First-principles data

When Cu on W's site in amorphous W4N (mean over sites) is calculated with r2SCAN meta-GGA (remark: a learned potential made the glass), the atoms-in-molecules (AIM) charge on Cu is -0.28 e, the atomic volume of Cu from Bader analysis is 12.6 Å³, the magnetic moment of Cu is 0.0 μ_B and the nearest-neighbor distance of Cu is 2.35 Å.
When a Ga atom (bonded to 4 O; 3.47 Å from the defect) at an O vacancy holding one H (charge +1; as H on metal; the missing O was bonded to 2 In and 2 Zn; nearest metals In at 2.2 Å, Zn at 2.3 Å, Zn at 3.2 Å, In at 3.3 Å and Ga at 3.5 Å) in low-density amorphous InGaZnO₄ (5.24 g/cm³) is calculated with HSE06 on r2SCAN geometries (remark: such values missed their lab check; a learned potential made the glass; includes a lasting rearrangement of the glass), the C_Q (e²qQ/h) of ⁷¹Ga is 17.4 MHz.
We ran rev-vdW-DF2 on the band of the Si-H stretch of SiH bonded to three Si (the lower in wavenumber of 2 such; 2 modes per cell) at the reacting site after the step Si-H* + Hf(NEtMe)4 → Si-Hf(NEtMe)3* + HNEtMe on Si(111):H with one H on every atop site (supercell cross-section 1.2 nm²) (remark: not checked against measurements; the product may have lower forms) and found that its IR intensity per cell with the field normal to the surface is 24 km/mol.
When the gas-phase reaction SnBr2 → SnBr + Br is calculated with a collision-limit estimate on ωB97M-V//PBE0-D3(BJ) (remark: not checked against measurements; spin-orbit coupling is treated only roughly), the log10 of an upper bound on the high-pressure rate constant in s⁻¹ at 200 °C is -18.6, the log10 of an upper bound on the high-pressure rate constant in s⁻¹ at 300 °C is -12.6 and the log10 of an upper bound on the high-pressure rate constant in s⁻¹ at 400 °C is -8.4.
We ran r2SCAN+rVV10 on the 180° DW on (101̄0) in wurtzite-type ZnS (zigzag-type domain wall, IDB* configuration, strained biaxially by -2% transverse to the polar axis) (remark: not checked against measurements) and found that its γDW is 199.2 mJ/m², its activation energy per unit area for moving the entire domain wall one step is 294.3 mJ/m², its field needed to eliminate the energy barrier to moving the whole wall at 0 K is 28 MV/cm and its polarisation difference between the two domains separated by the wall is 136.1 μC cm⁻².
We ran rev-vdW-DF2 on r2SCAN+rVV10 geometries on the reaction Si-H + NH3 → Si-NH2 + H2 of one molecule with one Si-H bond in a-SiCN:H with 21 at.% H (modeled as Si₄₆N₃₂C₂₆H₂₈) (at one 1.49 Å bond picked for a low product, with the attacked Si bonded to 1 H, 2 N and 1 C, and the leaving H to 1 Si) (remark: the same calculation in r2SCAN+rVV10 missed its lab check on reaction energies; the glass is a bond-switching model; this glass's gap and easiest reactions may be those of defects) and found that its overall reaction energy from the separated molecule and glass to the reacted glass and gaseous by-product (negative if exothermic) is -0.77 eV.
When Co(CO)₃(NO)* dissociation into Co(CO)₃* and NO* on Co(0001) is calculated with harmonic transition-state theory on r2SCAN+rVV10//rev-vdW-DF2 (remark: the same calculation in rev-vdW-DF2 missed its lab check on barriers; a ligand is bound by another atom than usual; it probably has a faster way to split), the log10 of the forward rate constant in s⁻¹ at 200 °C is 11.3, the log10 of the forward rate constant in s⁻¹ at 300 °C is 11.7, the log10 of the forward rate constant in s⁻¹ at 400 °C is 12.0 and the log10 of the reverse reaction rate per site in s⁻¹ at unit coverages and 300 °C is 7.8.
When a surface Ru atom (bonded to 6 Al and 4 Ru, and to Hf of the adsorbate; 0.1 Å below the adsorbate-free surface's top heavy atom) beside reacted HfCl4 (split into Cl3Hf (on Al and Ru) and Cl (on Al and Ru)) on RuAl(110) (clean surface) (surface coverage 1.00 nm⁻²) is calculated with r2SCAN+rVV10 (remark: other products may be lower), the length of the shortest ruthenium–aluminum bond is 2.56 Å, the longest Ru–Al bond is 2.61 Å, the minimum bond distance r_min(Ru–Ru) is 2.82 Å, the upper end of the Ru–Ru bond-length range is 3.08 Å and the d(Ru–Hf_ads) is 2.51 Å.